Calculated properties

(11-20)-oriented TiNbCN surface [No. 160], 6.2 Å film by PBE -> nearest-neighbor distance averaged over all atoms 2.051 Å, slab thickness between the outermost nuclei 4.680 Å, separation of the closest pair of atoms 1.971 Å
TaSTe [R3m], sheet, 5 layers by PBE+D3(BJ) -> nearest-neighbor distance averaged over all atoms 2.576 Å, thickness excluding van der Waals radii 28.95 Å, average layer spacing d_avg 6.392 Å
Al4P2AsSb [Cm], (010) surface, 10.1 Å film by PBE -> nearest-neighbor distance averaged over all atoms 2.414 Å, slab thickness between the outermost nuclei 9.173 Å, separation of the closest pair of atoms 2.332 Å
(010)-oriented Zr2CoP surface [No. 11], 7.3 Å film by PBE -> nearest-neighbor distance averaged over all atoms 2.415 Å, slab thickness between the outermost nuclei 5.604 Å, separation of the closest pair of atoms 2.286 Å
ordered In0.5Ga0.5S, two-dimensional (2D) nanosheet by PBE -> nearest-neighbor distance averaged over all atoms 2.407 Å, thickness excluding van der Waals radii 4.982 Å, unit-cell parameter a 3.757 Å, unit-cell parameter b 6.540 Å, mean nearest-neighbour (NN) distance of gallium for a coordination number of 4 2.443 Å, mean nearest-neighbour (NN) distance of indium for a coordination number of 4 2.573 Å
(11-20)-oriented delta-tungsten mononitride surface [No. 187], 11.4 Å film by PBEsol -> nearest-neighbor distance averaged over all atoms 2.132 Å, slab thickness between the outermost nuclei 9.803 Å, separation of the closest pair of atoms 2.084 Å
(100)-oriented ordered MnSi0.5Ge0.5 surface [No. 4], 13.7 Å film by PBEsol -> nearest-neighbor distance averaged over all atoms 2.340 Å, slab thickness between the outermost nuclei 12.45 Å, separation of the closest pair of atoms 2.290 Å
SnCuO2 [No. 99], two-dimensional (2D) nanosheet, 4 layers by PBE+D3(BJ) -> nearest-neighbor distance averaged over all atoms 2.022 Å, thickness excluding van der Waals radii 14.49 Å, average layer spacing d_avg 4.317 Å
MgV2O6 (magnesium metavanadate) [No. 12], (010) face, 3.5 Å film by PBEsol -> nearest-neighbor distance averaged over all atoms 1.722 Å, slab thickness between the outermost nuclei 2.598 Å, separation of the closest pair of atoms 1.659 Å
(110)-oriented ZrMoSi surface [No. 69], 6.6 Å film by PBE -> nearest-neighbor distance averaged over all atoms 2.612 Å, slab thickness between the outermost nuclei 5.486 Å, separation of the closest pair of atoms 2.522 Å
(100)-oriented Al4BSb5 surface [No. 44], 6.3 Å film by PBEsol -> nearest-neighbor distance averaged over all atoms 2.504 Å, slab thickness between the outermost nuclei 4.995 Å, separation of the closest pair of atoms 2.248 Å
NbWSe4 [No. 31], two-dimensional (2D) nanosheet, 1 layer by PBE+D3(BJ) -> nearest-neighbor distance averaged over all atoms 2.576 Å, thickness excluding van der Waals radii 3.825 Å, unit-cell parameter a 3.207 Å, unit-cell parameter b 6.043 Å
Mo2Ga5 [P4/mbm], (100) surface, 13.7 Å film by PBE -> nearest-neighbor distance averaged over all atoms 2.652 Å, slab thickness between the outermost nuclei 12.91 Å, separation of the closest pair of atoms 2.551 Å
NiS (nickel(II) sulfide) [No. 131], (101) face, 14.2 Å film by PBEsol -> nearest-neighbor distance averaged over all atoms 2.120 Å, slab thickness between the outermost nuclei 12.35 Å, separation of the closest pair of atoms 2.031 Å
Sc4InN5 [Immm], (010) surface, 4.6 Å film by PBE -> nearest-neighbor distance averaged over all atoms 2.172 Å, slab thickness between the outermost nuclei 2.455 Å, separation of the closest pair of atoms 2.116 Å
MgZnSe2 [P63mc], (10-10) surface, 7.2 Å film by PBE -> nearest-neighbor distance averaged over all atoms 2.438 Å, slab thickness between the outermost nuclei 6.612 Å, separation of the closest pair of atoms 2.411 Å
ordered ZrSe1.5Te0.5 [No. 8], two-dimensional (2D) nanosheet, 2 layers by PBE+D3(BJ) -> nearest-neighbor distance averaged over all atoms 2.715 Å, thickness excluding van der Waals radii 9.754 Å, average layer spacing d_avg 6.263 Å
(11-20)-oriented AuCuSn2 surface [No. 164], 4.2 Å film by PBEsol -> nearest-neighbor distance averaged over all atoms 2.605 Å, slab thickness between the outermost nuclei 2.276 Å, separation of the closest pair of atoms 2.598 Å
CoAl2, (001)-oriented film, about 8 Å thick, with Ti for the outermost Al by PBEsol -> nearest-neighbor distance averaged over all atoms 2.506 Å, thickness excluding van der Waals radii 7.131 Å, nearest-neighbor distance between a substituted site and the rest of the film 2.589 Å
(101)-oriented CuAu-type NaBi surface, 14.1 Å film by PBE -> nearest-neighbor distance averaged over all atoms 3.306 Å, slab thickness between the outermost nuclei 11.25 Å, separation of the closest pair of atoms 3.182 Å
Mo3InSe3 [P63/m], (0001) surface, 6.7 Å film by PBEsol -> nearest-neighbor distance averaged over all atoms 2.630 Å, slab thickness between the outermost nuclei 4.512 Å, separation of the closest pair of atoms 2.455 Å
AgIn [C2/m], (100) surface, 9.6 Å film by PBE -> nearest-neighbor distance averaged over all atoms 2.977 Å, slab thickness between the outermost nuclei 7.966 Å, separation of the closest pair of atoms 2.929 Å
(110)-oriented ordered Hf0.5Zr0.5O2 surface [No. 88], 3.6 Å film by PBE -> nearest-neighbor distance averaged over all atoms 1.994 Å, slab thickness between the outermost nuclei 1.924 Å, separation of the closest pair of atoms 1.992 Å
Ta2GeSi3 [Amm2], (010) surface, 4.6 Å film by PBEsol -> nearest-neighbor distance averaged over all atoms 2.557 Å, slab thickness between the outermost nuclei 2.992 Å, separation of the closest pair of atoms 2.537 Å
VSi2 (vanadium disilicide), (0001)-oriented film, about 10 Å thick, with Ta for the outermost V by PBEsol (remark: doubtful) -> nearest-neighbor distance averaged over all atoms 2.496 Å, thickness excluding van der Waals radii 8.598 Å, nearest-neighbor distance between a substituted site and the rest of the film 2.534 Å
Ni2AuSn, (110) film, about 9 Å thick, with Sb for the outermost Sn by PBEsol -> nearest-neighbor distance averaged over all atoms 2.579 Å, thickness excluding van der Waals radii 7.154 Å, nearest-neighbor distance between a substituted site and the rest of the film 2.611 Å
(111)-oriented fluorite-type cobalt disilicide surface [No. 225], 9.2 Å film by PBEsol -> nearest-neighbor distance averaged over all atoms 2.287 Å, slab thickness between the outermost nuclei 7.599 Å, separation of the closest pair of atoms 2.271 Å
ordered MoS0.5Se1.5 [No. 8], two-dimensional (2D) nanosheet, 2 layers by PBE+D3(BJ) -> nearest-neighbor distance averaged over all atoms 2.464 Å, thickness excluding van der Waals radii 9.688 Å, average layer spacing d_avg 6.286 Å
TiTaSi4 [Amm2], (010) surface, 3.5 Å film by PBEsol -> nearest-neighbor distance averaged over all atoms 2.471 Å, slab thickness between the outermost nuclei 3.211 Å, separation of the closest pair of atoms 2.372 Å
YPb2TaO6 [Amm2], (010) surface, 12.4 Å film by PBE -> nearest-neighbor distance averaged over all atoms 2.065 Å, slab thickness between the outermost nuclei 11.50 Å, separation of the closest pair of atoms 1.794 Å
Ni2GeSi [P21], (100) surface, 9.2 Å film by PBEsol -> nearest-neighbor distance averaged over all atoms 2.331 Å, slab thickness between the outermost nuclei 8.059 Å, separation of the closest pair of atoms 2.246 Å
Ni2Ge [P63/mmc], (10-10) surface, 10.5 Å film by PBE -> nearest-neighbor distance averaged over all atoms 2.382 Å, slab thickness between the outermost nuclei 9.388 Å, separation of the closest pair of atoms 2.256 Å